First-principles data

Calculations on triclinic TaMo3Se6Te2 [P1] with r2SCAN+rVV10 yield a DOS near EF (about ±0.4 eV) of 0.364 states/eV per atom. With optB88-vdW, we obtain for orthorhombic Ba2CuO3 [Immm] a DOS near EF (about ±0.4 eV) of 0.124 states/eV per atom. With PET-OMat-S (machine-learned potential), we obtain for rhombohedral CoNi2Sn4 [R-3m] a ΔEf of -0.1 eV per atom. With r2SCAN, we obtain for tetragonal CaIr2GaSi(100) [P4/nmm] (4.1-Å-thick slab) a work function of 3.8 eV. With DD-r2SCANH, we obtain for Cu substituting for Pd in Fr2PdBr6 [Fm-3m] (1 in 4) a highest spin magnetic moment among all atomic sites of 0.702 μ_B. Calculations on the Sb(Sn) defect in cubic K2TaSnO6 [Fm-3m] (1 out of 4) with HISS yield a DOS near EF (about ±0.4 eV) of 0.345 states/eV per atom. With r2SCAN+rVV10, we obtain for tetragonal CaNiAsN [P4/nmm] a theoretical band-gap energy of 0.0 eV. With r2SCAN, we obtain for monoclinic HfTi3N4Se2 [Cm] a ΔEf of -1.6 eV per atom.